Calculated properties

[ωB97X-D3(BJ)] gas-phase reaction MoO2Br2 + B(OH)(OSiH3)2 → MoO(OB(OSiH3)2)(OH)Br2, second reactant: a molecular model of boron's hydroxyl; surface modeled: silica: Hirshfeld charge q_Mo in reactant 1 = 0.83 e, d(H–O) of the reacting bond in the second reactant = 0.96 Å, H-O Mayer BO (reacting bond, reactant 2) = 0.91